{"compound": "amorphous mixed oxide of indium, gallium and zinc in the atomic proportions 1:1:2", "system": "H on metal at interstitial H (charge -1)", "method": "HSE06 on r2SCAN geometries", "remark": "such values missed their lab check, which had only other elements; a learned potential made the glass; some sites include a lasting rearrangement of the glass; most sites probably have a lower form", "²H NQCC magnitude abs(C_Q), averaged over the 10 sites where it is bonded to 1 In and 1 Zn [MHz]": 0.064, "²H quadrupole coupling constant magnitude C_Q averaged over the 7 sites where the ²H bonds to 2 Zn [MHz]": 0.046}
{"compound": "amorphous mixed oxide of indium, gallium and zinc in the atomic proportions 5:1:6", "system": "H on metal at an O vacancy holding two H (charge +2)", "method": "LAK on r2SCAN geometries", "remark": "such values missed their lab check, which had only other elements; a learned potential made the glass; some sites include a lasting rearrangement of the glass", "mean abs(C_Q) for ²H over 7 sites [MHz]": 0.064, "smallest absolute ²H quadrupole coupling constant C_Q among 7 sites [MHz]": 0.041, "unsigned quadrupolar coupling C_Q of the ²H nucleus, greatest value among 7 sites [MHz]": 0.088, "1σ spread in the magnitude of C_Q(²H) across 7 sites [MHz]": 0.015}
{"compound": "amorphous In-Ga oxide (In:Ga = 3:1)", "system": "hydroxyl's H at interstitial H (charge -1; with two electrons trapped on metals)", "method": "DFT-r2SCAN", "remark": "such values missed their lab check, which had only other elements; a learned potential made the glass; most sites may ionize in a larger cell; some sites aren't minima in HSE06; some sites include a lasting rearrangement of the glass; most sites are probably less stable than at charge +1", "mean abs(C_Q) for ²H over 32 sites [MHz]": 0.230, "smallest absolute ²H quadrupole coupling constant C_Q among 32 sites [MHz]": 0.098, "unsigned quadrupolar coupling C_Q of the ²H nucleus, greatest value among 32 sites [MHz]": 0.300, "1σ spread in the magnitude of C_Q(²H) across 32 sites [MHz]": 0.053, "size of the quadrupole coupling C_Q of ²H, mean over the 13 sites where its O is bonded to 2 In [MHz]": 0.245, "absolute ²H quadrupole coupling constant C_Q, averaged over the 5 sites where the attached O is coordinated by 2 In and 1 Ga [MHz]": 0.248}
{"compound": "amorphous mixed oxide of indium, gallium and zinc in the atomic proportions 4:1:1", "system": "H on metal at an O vacancy holding one H (charge +1)", "method": "DFT-r2SCAN", "remark": "such values missed their lab check, which had only other elements; a learned potential made the glass; some sites include a lasting rearrangement of the glass", "mean abs(C_Q) for ²H over 21 sites [MHz]": 0.043, "smallest absolute ²H quadrupole coupling constant C_Q among 21 sites [MHz]": 0.015, "unsigned quadrupolar coupling C_Q of the ²H nucleus, greatest value among 21 sites [MHz]": 0.077, "1σ spread in the magnitude of C_Q(²H) across 21 sites [MHz]": 0.018, "²H quadrupole coupling constant magnitude C_Q averaged over the 11 sites where the ²H bonds to 2 In [MHz]": 0.042, "²H NQCC magnitude abs(C_Q), averaged over the 3 sites where it is bonded to 1 In and 1 Ga [MHz]": 0.059}
{"compound": "amorphous In-Ga mixed oxide with a molar In-to-Ga ratio of 2:1", "system": "hydroxyl's H at interstitial H (charge +1)", "method": "LAK on r2SCAN geometries", "remark": "such values missed their lab check, which had only other elements; a learned potential made the glass; some sites include a lasting rearrangement of the glass", "mean abs(C_Q) for ²H over 33 sites [MHz]": 0.223, "smallest absolute ²H quadrupole coupling constant C_Q among 33 sites [MHz]": 0.137, "unsigned quadrupolar coupling C_Q of the ²H nucleus, greatest value among 33 sites [MHz]": 0.290, "1σ spread in the magnitude of C_Q(²H) across 33 sites [MHz]": 0.046, "size of the quadrupole coupling C_Q of ²H, mean over the 7 sites where its O is bonded to 2 In [MHz]": 0.265, "absolute ²H quadrupole coupling constant C_Q, averaged over the 4 sites where the attached O is coordinated by 2 In and 1 Ga [MHz]": 0.253}
{"compound": "amorphous Ga-Zn mixed oxide with a molar Ga-to-Zn ratio of 2:1", "system": "hydroxyl's H at interstitial H (charge -1; with two electrons trapped on metals)", "method": "LAK on r2SCAN geometries", "remark": "such values missed their lab check, which had only other elements; a learned potential made the glass; some sites may ionize in a larger cell; some sites aren't minima in HSE06; most sites include a lasting rearrangement of the glass", "absolute ²H quadrupole coupling constant C_Q, averaged over the 10 sites where the attached O is coordinated by 1 Ga and 2 Zn [MHz]": 0.226}
{"compound": "a-InGaZnO4 obtained at a quenching rate of 3 K ps⁻¹", "system": "H on metal at interstitial H (charge -1)", "method": "LAK on r2SCAN geometries", "remark": "such values missed their lab check, which had only other elements; a learned potential made the glass; most sites include a lasting rearrangement of the glass; most sites probably have a lower form", "mean abs(C_Q) for ²H over 31 sites [MHz]": 0.055, "smallest absolute ²H quadrupole coupling constant C_Q among 31 sites [MHz]": 0.029, "unsigned quadrupolar coupling C_Q of the ²H nucleus, greatest value among 31 sites [MHz]": 0.092, "1σ spread in the magnitude of C_Q(²H) across 31 sites [MHz]": 0.018, "²H NQCC magnitude abs(C_Q), averaged over the 7 sites where it is bonded to 1 Ga and 1 Zn [MHz]": 0.070, "²H quadrupole coupling constant magnitude C_Q averaged over the 3 sites where the ²H bonds to 1 In [MHz]": 0.058}
{"compound": "amorphous mixed oxide of indium, gallium and zinc in the atomic proportions 2:1:1", "system": "H on metal at an O vacancy holding one H (charge +1)", "method": "LAK on r2SCAN geometries", "remark": "such values missed their lab check, which had only other elements; a learned potential made the glass; some sites include a lasting rearrangement of the glass", "²H NQCC magnitude abs(C_Q), averaged over the 4 sites where it is bonded to 1 In and 1 Ga [MHz]": 0.068, "²H NQCC magnitude abs(C_Q), averaged over the 3 sites where it is bonded to 1 In and 1 Zn [MHz]": 0.064}
{"compound": "amorphous Ga-Zn mixed oxide with a molar Ga-to-Zn ratio of 1:5", "system": "hydroxyl's H at interstitial H (charge -1; with two electrons trapped on metals)", "method": "HSE06 on r2SCAN geometries", "remark": "such values missed their lab check, which had only other elements; a learned potential made the glass; some sites may ionize in a larger cell; most sites include a lasting rearrangement of the glass; most sites are probably less stable than at charge +1", "size of the quadrupole coupling C_Q of ²H, mean over the 20 sites where its O is bonded to 3 Zn [MHz]": 0.244}
{"compound": "amorphous In-Ga-Zn oxide (In:Ga:Zn = 10:1:1)", "system": "hydroxyl's H at interstitial H (charge -1; with two electrons trapped on metals)", "method": "LAK on r2SCAN geometries", "remark": "such values missed their lab check, which had only other elements; a learned potential made the glass; most sites may ionize in a larger cell; some sites aren't minima in HSE06; most sites include a lasting rearrangement of the glass; most sites are probably less stable than at charge +1", "absolute ²H quadrupole coupling constant C_Q, averaged over the 8 sites where the attached O is coordinated by 2 In and 1 Zn [MHz]": 0.247, "size of the quadrupole coupling C_Q of ²H, mean over the 10 sites where its O is bonded to 3 In [MHz]": 0.250}
{"compound": "amorphous Ga-Zn oxide (Ga:Zn = 5:1)", "system": "H on metal at an O vacancy holding two H (charge +2)", "method": "LAK on r2SCAN geometries", "remark": "such values missed their lab check, which had only other elements; a learned potential made the glass", "mean abs(C_Q) for ²H over 8 sites [MHz]": 0.088, "smallest absolute ²H quadrupole coupling constant C_Q among 8 sites [MHz]": 0.071, "unsigned quadrupolar coupling C_Q of the ²H nucleus, greatest value among 8 sites [MHz]": 0.108, "1σ spread in the magnitude of C_Q(²H) across 8 sites [MHz]": 0.014}